Calculated properties

With DFT-r2SCAN, we obtain for an O atom (bonded to 2 Ga and 1 Zn; 1.77 Å from the defect) at interstitial H (charge -1; as a hydroxyl; nearest metals Ga at 2.4 Å, In at 2.6 Å, In at 2.8 Å, Ga at 2.8 Å and In at 2.8 Å) in low-density non-crystalline InGaZnO4 (mass density 5.53 g/cm³) (remark: such values missed their lab check; a learned potential made the glass; the structure isn't a minimum in HSE06; metals trap two of the electrons, and in HSE06 such forms are almost never as stable as charge +1; includes a lasting rearrangement of the glass) a C_Q (e²qQ/h) of ¹⁷O of 4.68 MHz and a quadrupole asymmetry parameter η of 0.53.